Calculated properties

| compound | symmetry | theory | result |
|---|---|---|---|
| BiNF | R3m | r2SCAN+rVV10 | total magnetic moment per atom 0.00 Bohr magnetons per atom |
| CrAl4 | Im-3m | r²SCAN | modulus of elasticity in shear 71 GPa; modulus of elasticity 171 GPa |